Simulation summary

Crystal & Space group & Case & Method & Remark & top zone-centre optical mode [1/cm] \\
\hline
intermetallic Sc$_3$CoPd$_2$ & #123 & - & PBEsol & without LO-TO splitting & 278 \\
intermetallic SrHfPd$_2$ & #123 & - & SevenNet-l3i5 (machine-learned potential) & without LO-TO splitting & 158 \\
KZrO3 & C2/m & - & HSEsol+SOC & without LO-TO splitting & 1070 \\
SrZn5 & F-43m & - & PBEsol & without LO-TO splitting & 207 \\
lanthanum rhodium telluride (LaRhTe) & #216 & - & PET-OMAD-S (machine-learned potential) & without LO-TO splitting & 143 \\
Cd3Zn2Se2Te3 & Imm2 & - & SevenNet-0 (machine-learned potential) & without LO-TO splitting & 178 \\
Br2 Cl3 I1 K2 S1 & #42 & - & r2SCAN & without LO-TO splitting & 321 \\
sodium iridium telluride (NaIrTe$_2$) & #194 & +1.5% biaxial strain in the (0001) plane & r2SCAN & without LO-TO splitting & 175 \\